[PBEsol on rescaled r2SCAN geometries] V2AlC in #194, Cl at a vacancy trap on the V sublattice, Cl next to 3 V, one Al atom moved from its own site to a site of V (remark: not checked against measurements): interstitial Cl–vacancy binding energy without zero-point correction (positive = attractive) = 3.92 eV, trapping energy of interstitial chlorine at the vacancy (positive if trapping is favourable, including r2SCAN zero-point energy) = 3.92 eV